## Y$_6$Al$_2$Sb (Immm, orthorhombic)
r2SCAN results
absolute value of the spin moment μ$_S$ at the Y site (SOC included): 0.22 Bohr magnetons